| compound | system | theory | remark | segregation energy at the preferred site with respect to the substitutional position in bulk Cu (negative = exothermic) [eV] |
|---|---|---|---|---|
| Mg at the Σ11 (332)[1-10] symmetric tilt grain boundary in fcc Cu | one solute atom per 1.20 nm² | RPBE | the same calculation in r2SCAN missed its lab check | -0.41 |